Computed values

| Formula | Symmetry | Method | Ta–Se nearest-neighbor distance [Å] |
|---|---|---|---|
| TaSe2 | R-3m | r²SCAN+rVV10 | 2.59 |